{"formula": "H₂O/Ru(101̄5) precovered with tmm at a density of 2.2 nm⁻²", "case": "1.35 nm² cell, tmm: trimethylenemethane", "xc": "rev-vdW-DF2", "remark": "the layer rearranges into a lower form than its reference; the search may have missed a lower arrangement of the layer", "shortest adsorbate-to-substrate O–Ru bond distance [Å]": 2.30, "longest O-H bond length in the adsorbate [Å]": 0.99}